Computed values

When ThOSe (space group P4/nmm) is calculated with r2SCAN, the compression modulus is 125 GPa. When LiRa₃Ti₅Ta₃O₂₁ (space group Cmc2₁) is calculated with r2SCAN, the phonon mean free path at which the normalized cumulative κ_L reaches 0.5 (BTE with r2SCAN, T = 300 K) is 46.8 nm and the four-phonon scattering fraction for heat-carrying modes at room temperature from the Boltzmann transport equation with r2SCAN is 7.0 %. When the Bi₂OF₄(110) surface (space group C2/c) is calculated with r2SCAN, the E_vac − E_VBM is 7.29 eV. We ran r2SCAN on θ-Al₂O₃ and found that its first-step gravimetric water uptake from ice, relative to the starting solid is 17.7 %. We ran r2SCAN on magnesium mercury telluride (MgHgTe₂) (space group I4̄2d) and found that its average volume per atom is 34.9 Å3/atom. When Cu₂ZnSiTe₂S₂ (space group C2) is calculated with harmonic phonons in HSE06 (as a correction to r2SCAN's), the ⟨ω_ph⟩ (HSE06) is 186 cm-1, the zero-point vibrational energy calculated with HSE06 is 34.6 meV/atom, the HSE06 frequency of the lowest cell-doubling zone-boundary mode (imaginary modes shown as negative) is 51 cm-1, the HSE06 maximum phonon frequency ω_max is 499 cm-1 and the HSE06 rms displacement of Zn along one axis at 0 K is 0.04947 Å. When CuAlSeS (space group I212121) is calculated with r2SCANh, of the electrons alone, at long wavelengths, the birefringence is 0.010 and the refractive index n is 2.440. We ran r2SCAN's bands fitted to HSE06's (with spin-orbit coupling) on AgCuCdSiSe₄ (space group I4̄) and found that its HSE06+SOC band gap of the bands used is 1.33 eV.